Calculations on chalcopyrite MgGeP2 with PBEsol+D3 yield a hole mass (harmonic mean over directions) of 0.276 m_e.
With r2SCAN+D3(BJ), we obtain for Pt3TeSe5 (R3, No. 146) a formation energy of -0.43 eV/atom.
With r2SCAN+SOC, we obtain for CSi3 (P-4m2) (remark: doubtful: it includes the strain energy of another functional's geometry) a formation energy of 0.23 eV/atom.
With AM05, we obtain for β-Ge3N4 (P63/m, No. 176) a mean electron effective mass of 0.27 m_e.